Calculated properties

Compound	Symmetry	System	Theory	e²qQ/h for ¹¹B [MHz]	Asymmetry parameter of the electric-field-gradient (EFG) tensor	Voronoi spin population of the atom [electrons]	s-projected spin magnetization within the atom's PAW sphere [electrons]	PAW-sphere p spin population of the atom [electrons]
h-BN	P63/mmc	B on N's site next to C on N's site, at the measured lattice, charge 0, spin 1/2, about C1 symmetry, nucleus: B with 3 B at 1.59 to 1.76 Å and 1 C at 1.87 Å, part of the defect and with the most spin	HSE06 hybrid DFT	-3.77	0.31	0.391	0.012	0.208